First-principles data

DD-r2SCANH with spin-orbit coupling predicts that Lu2CdSe4 (space group Pnma) has an excess of the least direct gap over the band gap by DD-r2SCANH of 0.00 eV. DD-r2SCANH with spin-orbit coupling gives Ba3TiO5 (space group P4/ncc) an excess of the least direct gap over the band gap by DD-r2SCANH of 0.00 eV. DD-r2SCANH with spin-orbit coupling predicts that Cs2ZrSnTe4 (space group Pbcm) has an excess of the least direct gap over the band gap by DD-r2SCANH of 0.05 eV. DD-r2SCANH with spin-orbit coupling predicts that ordered AlSb0.75As0.25 (space group P-43m) has an excess of the least direct gap over the band gap by DD-r2SCANH of 0.15 eV. DD-r2SCANH with spin-orbit coupling predicts that Tl2CuTaTe4 (space group C2/c) has an excess of the least direct gap over the band gap by DD-r2SCANH of 0.36 eV. DD-r2SCANH with spin-orbit coupling gives zinc blende gallium nitride an excess of the least direct gap over the band gap by DD-r2SCANH of 0.00 eV. DD-r2SCANH with spin-orbit coupling predicts that BeGa2Se4 (space group Pmn2_1) has an excess of the least direct gap over the band gap by DD-r2SCANH of 0.00 eV. DD-r2SCANH with spin-orbit coupling gives Mg2ZnS3 (space group Cc) an excess of the least direct gap over the band gap by DD-r2SCANH of 0.00 eV. DD-r2SCANH with spin-orbit coupling predicts that molybdenum disulphide (space group P-6m2) has an excess of the least direct gap over the band gap by DD-r2SCANH of 0.35 eV. DD-r2SCANH with spin-orbit coupling predicts that GaAlSe3 (space group Cc) has an excess of the least direct gap over the band gap by DD-r2SCANH of 0.13 eV. DD-r2SCANH with spin-orbit coupling gives β-HfB2O5 an excess of the least direct gap over the band gap by DD-r2SCANH of 0.14 eV. DD-r2SCANH with spin-orbit coupling predicts that Ti2TaO2N3 (space group Cmcm) has an excess of the least direct gap over the band gap by DD-r2SCANH of 0.07 eV. DD-r2SCANH with spin-orbit coupling gives BeWN2 (space group P6_3mc) an excess of the least direct gap over the band gap by DD-r2SCANH of 0.11 eV. DD-r2SCANH with spin-orbit coupling gives Sr2CO4 (space group Pnma) an excess of the least direct gap over the band gap by DD-r2SCANH of 0.00 eV. DD-r2SCANH with spin-orbit coupling gives copper indium telluride (space group I-42d) an excess of the least direct gap over the band gap by DD-r2SCANH of 0.00 eV. DD-r2SCANH with spin-orbit coupling gives HgInGaSnP4 (space group I-4) an excess of the least direct gap over the band gap by DD-r2SCANH of 0.00 eV. DD-r2SCANH with spin-orbit coupling predicts that La3In5O12 (space group Ia-3d) has an excess of the least direct gap over the band gap by DD-r2SCANH of 0.00 eV. DD-r2SCANH with spin-orbit coupling predicts that ordered TlGaSe1.5S0.5 (space group Fmm2) has an excess of the least direct gap over the band gap by DD-r2SCANH of 0.00 eV. DD-r2SCANH with spin-orbit coupling gives BaAg2TiS4 (space group I222) an excess of the least direct gap over the band gap by DD-r2SCANH of 0.00 eV. DD-r2SCANH with spin-orbit coupling gives BaCuScS3 (space group Cmcm) an excess of the least direct gap over the band gap by DD-r2SCANH of 0.20 eV. DD-r2SCANH with spin-orbit coupling gives tetragonal lead(II,IV) oxide an excess of the least direct gap over the band gap by DD-r2SCANH of 0.05 eV. DD-r2SCANH with spin-orbit coupling predicts that IrAsTe (space group P2_13) has an excess of the least direct gap over the band gap by DD-r2SCANH of 0.54 eV. DD-r2SCANH with spin-orbit coupling gives LiY2CuSe4 (space group P21/c) an excess of the least direct gap over the band gap by DD-r2SCANH of 0.00 eV. DD-r2SCANH with spin-orbit coupling gives K12Hg2BiTe5 (space group R-3m) an excess of the least direct gap over the band gap by DD-r2SCANH of 0.14 eV. DD-r2SCANH with spin-orbit coupling predicts that LaCd3PSe3 (space group R3m) has an excess of the least direct gap over the band gap by DD-r2SCANH of 0.00 eV. DD-r2SCANH with spin-orbit coupling gives RbIrSe2 (space group R-3m) an excess of the least direct gap over the band gap by DD-r2SCANH of 0.15 eV. DD-r2SCANH gives CaAl2C2 (space group P-3m1) an excess of the least direct gap over the band gap by DD-r2SCANH of 1.16 eV. DD-r2SCANH gives PrCdPSe (space group P3m1) (remark: 4f levels left out) an excess of the least direct gap over the band gap by DD-r2SCANH of 0.67 eV. DD-r2SCANH with spin-orbit coupling gives Na2CuVSe4 (space group C2) an excess of the least direct gap over the band gap by DD-r2SCANH of 0.16 eV. DD-r2SCANH with spin-orbit coupling predicts that zinc silicon nitride (space group P4_12_12) has an excess of the least direct gap over the band gap by DD-r2SCANH of 0.00 eV. DD-r2SCANH with spin-orbit coupling predicts that NaCuSe (space group P4/nmm) has an excess of the least direct gap over the band gap by DD-r2SCANH of 0.00 eV. DD-r2SCANH with spin-orbit coupling predicts that MgZrF6 (space group R-3) has an excess of the least direct gap over the band gap by DD-r2SCANH of 0.00 eV.